Calculated properties

crystal & case & functional & remark & initial mean ICOHP of intact O–In backbonds, surface O later bonded to 1 added H [eV] & ICOHP_avg,after of retained O–In back bonds for surface O coordinated by 1 added H [eV] \\
\hline
fluorinated bixbyite In2O3(111), with 3.4 bridging F per nm², after adsorbing 4.5 HF per nm² & 1.78 nm² cell & r²SCAN+rVV10 & a rebuilt layer, which a real surface needn't reach; from a provisional projection & -4.22 & -3.26 \\